Simulation summary

Sr2Ni3RuGe4 [No. 21] | r2SCAN | heat of formation -0.54 eV per atom
In3S4 [P-1], P substituting for S (5-fold site), 1 in 20 | r²SCAN+SOC | electronic density of states near the Fermi level (within about 0.4 eV) 0.177 states/eV per atom
(11-20) Ni2Ga2Al surface [No. 164], 8.0 Å film | TASK | electron work function 4.60 eV
La2PdCu3Sn4 [No. 21] | r2SCAN | a-axis length 6.419 angstrom | b 6.432 angstrom | unit-cell parameter c 10.57 angstrom
Ga2SSe2 [No. 8], neutral point defect V_S, 30-atom cell, from the pure elements | r2SCAN | ΔE_f 3.24 eV
Nb2Co2Cu [No. 127] | SOGGA | volume 13.5 Å³/atom
HfGeO4 [No. 113] | HSE06 | theoretical smallest direct gap 4.420 eV
WNi3Pt3Cu5 [No. 8] | PBEsol | mixing energy relative to WPt6Cu5 and WNi6Cu5 in the Cmmm structure -0.170 meV/atom
Ni2Ge [No. 189], point defect As_Ge (site 1 of 2), 1 in 9 | SCAN+rVV10 (remark: doubtful: it includes the strain energy of another functional's geometry) | substitution energy E_sub 0.06 eV
RuSn2 [I4/mcm], Rh substituting for Ru, 1 in 8 | SOGGA | electronic density of states near the Fermi level (within about 0.4 eV) 0.627 states/eV per atom
WRh8 [I4/mmm] | r²SCAN+D3(BJ) | heat of formation -0.15 eV per atom
RhCoCu2Al6 [No. 156], point defect Hg_Al (next to 6 Al, 1 Co, 1 Cu and 3 Rh), 1 in 18 | PBEsol | a-axis length 4.079 angstrom | unit-cell parameter c 10.12 angstrom | average distance from the dopant site to its 11 nearest neighbors 2.831 angstrom | volumetric strain based on volume per atom 1.343 %
Hf2ZnIn, (110) thin film, about 8 Å thick, with Ga for the outermost In | LDA | electron work function 3.62 eV
Nb4W3 [P1], neutral W vacancy (next to 9 Nb and 5 W), 35-atom cell | PBEsol (remark: doubtful: it relaxed to a cell whose proportions differ from the given one's by over 8%) | electronic density of states near the Fermi level (within about 0.4 eV) 0.829 states/eV per atom
Hf3Zr2Se7Te3 [No. 156], point defect I_Se (site 6 of 7), 1 in 21 | r²SCAN+D3(BJ) | a-axis length 3.828 angstrom | unit-cell parameter c 32.15 angstrom | average distance from the dopant site to its 3 nearest neighbors 2.978 angstrom | volumetric strain based on volume per atom 0.775 %
Mg2BrI3 [Pm], sheet, 3 layers | HSEsol (remark: doubtful) | CBM effective mass 0.31 m0